First-principles data

compound  symmetry  functional  volume per atom [Å³/atom]
BaCuTeF  P4/nmm  DFT (r2SCAN)  23